{"formula": "BeHgGe2As4", "sg": "No. 82", "xc": "r²SCAN", "magnetic moment [μB/atom]": 0.0}
{"formula": "RhAuSn2", "sg": "No. 164", "xc": "r²SCAN+rVV10", "magnetic moment [μB/atom]": 0.0}
{"formula": "Heusler CuAuZn2", "sg": "No. 225", "xc": "GGA-PBEsol", "magnetic moment [μB/atom]": 0.0}
{"formula": "InGaTe3", "sg": "No. 9", "xc": "HSE06+D3", "magnetic moment [μB/atom]": 0.0}
{"formula": "ordered Bi2Sn0.25Ge1.75Se5", "sg": "No. 156", "xc": "DFT-LDA", "magnetic moment [μB/atom]": 0.0}
{"formula": "ordered CdTe0.8Se0.2", "sg": "No. 82", "xc": "r²SCAN+rVV10", "magnetic moment [μB/atom]": 0.0}
{"formula": "BaSn(PO4)2", "sg": "No. 12", "xc": "r²SCAN", "magnetic moment [μB/atom]": 0.0}
{"formula": "V-phase Sc2AlSi2", "xc": "r²SCAN+rVV10", "magnetic moment [μB/atom]": 0.0}